DFT results

We ran LDA on w-BN and found that its calculated band-gap energy is 4.95 eV. Measurements on BN (hexagonal, P63/mmc) find a band gap of 6.0 eV.